First-principles data

one H2 molecule on free-standing graphene with a four-atom hole (one C and its three neighbours) by r2SCAN+rVV10 => vibrational zero-point correction to the saddle-point energy for permeation, measured from the free gas 0.216 eV